First-principles data

Within SCAN, Ba1 O2 Sr1 in No. 123 (remark: doubtful: it includes the strain energy of another functional's geometry) is found to have an energy relative to the composition-weighted average of BaO and SrO in their Fm$\bar{3}$m forms of 59.74 meV per atom. Ba3SrO4 in Pm-3m was studied in HSE06 (remark: doubtful: it includes the strain energy of another functional's geometry), where its energy relative to the composition-weighted average of BaO and SrO in their Fm$\bar{3}$m forms equals 31.90 meV per atom.